* ordered Cd₀.₅Zn₀.₅S (I4̄2d), (102) surface, S termination above Cd₂Zn₂S₂: r²SCAN surface energy 0.5 J/m2